DFT results

According to ωB97M-V/C-PCM//B3LYP-D4, the formation of GeF2(SiH3)2 and H2 from HF and GeHF(SiH3)2 in aqueous solution (undissociated molecules at 1 mol/L in pure water, no explicit solvent) (remark: checked against only a few measurements) has a Gibbs free energy of reaction at 25 °C of -45.7 kJ mol⁻¹. At the LC-ωPBE-D3(BJ)/SMD//B3LYP-D4 level, the formation of GaCl3(H2O) and SbH3 from HCl and GaCl2(SbH2)(H2O) in aqueous solution (undissociated molecules at 1 mol/L in pure water, no explicit solvent) (remark: checked against only a few measurements) shows a Gibbs free energy of reaction at 25 °C of -50.4 kJ mol⁻¹. According to DLPNO-CCSD(T)/CBS//B3LYP-D4 plus ωB97M-V/SMD solvation, the aqueous reaction HF + [In(OH)3(NH2)]⁻ → NH3 + [InF(OH)3]⁻ (undissociated molecules at 1 mol/L in pure water, no explicit solvent) (remark: checked against only a few measurements; the continuum hydrates HF too weakly; continuum solvation is poor at so high a charge) has a Gibbs free energy of reaction at 25 °C of -92.7 kJ mol⁻¹. According to ωB97M-V/C-PCM//B3LYP-D4, the aqueous reaction HF + H8O13Si8 (SMILES O[Si]12O[SiH]3O[SiH]4O[SiH]5O[SiH](O3)O[SiH](O[SiH](O5)O[SiH](O4)O1)O2) → H7FO12Si8 (SMILES F[Si]12O[SiH]3O[SiH]4O[SiH]5O[SiH](O3)O[SiH](O[SiH](O5)O[SiH](O4)O1)O2) + H2O (undissociated molecules at 1 mol/L in pure water, no explicit solvent) (remark: checked against only a few measurements) has a Gibbs free energy of reaction at 25 °C of -25.4 kJ mol⁻¹. At the ωB97M-V/SMD//B3LYP-D4 level, the formation of SiH(OH)3 and SiH4 from H2O and SiH(OH)2(SiH3) in aqueous solution (undissociated molecules at 1 mol/L in pure water, no explicit solvent) (remark: checked against only a few measurements) shows a Gibbs free energy of reaction at 25 °C of -132.4 kJ mol⁻¹ and a ΔE_elec of reaction of -118.3 kJ mol⁻¹. At the ωB97M-V/SMD//B3LYP-D4 level, the formation of AsH3 and InF(OH)2(H2O) from HF and In(OH)2(AsH2)(H2O) in aqueous solution (undissociated molecules at 1 mol/L in pure water, no explicit solvent) (remark: checked against only a few measurements; the continuum hydrates HF too weakly) shows a Gibbs free energy of reaction at 25 °C of -2.2 kJ mol⁻¹ and a ΔE_elec of reaction of 9.4 kJ mol⁻¹. At the ωB97M-V/C-PCM//B3LYP-D4 level, the aqueous reaction HF + Si(OH)3(OAs(OH)2) → As(OH)3 + SiF(OH)3 (undissociated molecules at 1 mol/L in pure water, no explicit solvent) (remark: checked against only a few measurements) shows a Gibbs free energy of reaction at 25 °C of -38.4 kJ mol⁻¹. At the ωB97M-V/C-PCM//B3LYP-D4 level, the aqueous reaction HF + H16O2Si10 (SMILES O[Si]1(O)[SiH]2[SiH2][SiH]3[SiH2][SiH]([SiH2]2)[SiH2][SiH]1[SiH2]3) → H17FO2Si10 (SMILES O[Si](O)(F)[SiH]1[SiH2][SiH]2[SiH2][SiH2][SiH2][SiH]([SiH2]2)[SiH2]1) (undissociated molecules at 1 mol/L in pure water, no explicit solvent) (remark: checked against only a few measurements) shows a Gibbs free energy of reaction at 25 °C of -108.2 kJ mol⁻¹. At the ωB97M-V/SMD//B3LYP-D4 level, the reaction of Ta(O)(OH)2(OTa(O)(OH)2) with NH2OH in water to yield Ta(O)(OH)2(ONH2) and Ta(O)(OH)3 (undissociated molecules at 1 mol/L in pure water, no explicit solvent) (remark: checked against only a few measurements) shows a Gibbs free energy of reaction at 25 °C of -10.8 kJ mol⁻¹ and a ΔE_elec of reaction of -6.2 kJ mol⁻¹. At the DLPNO-CCSD(T)/CBS//B3LYP-D4 plus ωB97M-V/SMD solvation level, the aqueous reaction H3PO4 + Sn(OH)2(CH3)(OSn(OH)2(CH3)) → Sn(OH)3(CH3) + Sn(OH)2(CH3)(OP(O)(OH)2) (undissociated molecules at 1 mol/L in pure water, no explicit solvent) (remark: checked against only a few measurements) shows a Gibbs free energy of reaction at 25 °C of -24.6 kJ mol⁻¹. At the LC-ωPBE-D3(BJ)/SMD//B3LYP-D4 level, the aqueous reaction PH(O)(OCH2CH3)2 + H2O → CH3CH2OH + PH(O)(OH)(OCH2CH3) (undissociated molecules at 1 mol/L in pure water, no explicit solvent) (remark: checked against only a few measurements) shows a Gibbs free energy of reaction at 25 °C of -2.2 kJ mol⁻¹. According to ωB97M-V/C-PCM//B3LYP-D4, the formation of SiH(OH)(GeH3)2 and SiH4 from H2O and SiH(GeH3)2(SiH3) in aqueous solution (undissociated molecules at 1 mol/L in pure water, no explicit solvent) (remark: checked against only a few measurements) has a Gibbs free energy of reaction at 25 °C of -68.2 kJ mol⁻¹. At the r²SCAN-D4/SMD//B3LYP-D4 level, the aqueous reaction HF + GeH(OH)2(SiH3) → H2 + GeF(OH)2(SiH3) (undissociated molecules at 1 mol/L in pure water, no explicit solvent) (remark: checked against only a few measurements; the continuum hydrates HF too weakly) shows a Gibbs free energy of reaction at 25 °C of -65.3 kJ mol⁻¹. At the ωB97M-V/SMD//B3LYP-D4 level, the aqueous reaction Si(CH3)3(OSiH3) + H2O → Si(OH)(CH3)3 + SiH3(OH) (undissociated molecules at 1 mol/L in pure water, no explicit solvent) (remark: checked against only a few measurements) shows a Gibbs free energy of reaction at 25 °C of 7.7 kJ mol⁻¹ and a ΔE_elec of reaction of 21.9 kJ mol⁻¹. At the PBE0-D3(BJ)/SMD//B3LYP-D4 level, the aqueous reaction HF + Si(OH)3(CH2CH2SiH3) → SiH3(CH2CH3) + SiF(OH)3 (undissociated molecules at 1 mol/L in pure water, no explicit solvent) (remark: checked against only a few measurements; the continuum hydrates HF too weakly) shows a Gibbs free energy of reaction at 25 °C of -135.5 kJ mol⁻¹. According to r²SCAN-D4/SMD//B3LYP-D4, the reaction producing Ga(OH)2(NH2)(H2O) plus GaF(OH)2(H2O) from Ga(OH)2(NHGa(OH)2(H2O))(H2O) and HF in aqueous medium (undissociated molecules at 1 mol/L in pure water, no explicit solvent) (remark: checked against only a few measurements; the continuum hydrates HF too weakly) has a Gibbs free energy of reaction at 25 °C of -50.9 kJ mol⁻¹.